First-principles data

With r²SCAN, we obtain for P replacing Si at the coincidence-site interface joining the (001) face of B20 CoSi to the Ta-terminated (0001) face of WC-structured TaN (solute substitution for Si at a distance of 1.3 Å from the interface plane, one solute per 1.54 nm², 8:21 surface-cell coincidence, 0° rotation, strain on TaN -0.5% and -1.5%) (remark: not checked against measurements; an idealized interface, with no sites tried inside the TaN; r2SCAN probably overstates its magnetism; the host has moments that may be an artifact; the interface was relaxed in a higher electronic state) an E$_{seg}$ vs. substitutional solute in bulk CoSi (E$_{seg}$ < 0: segregation favored) of -0.96 eV.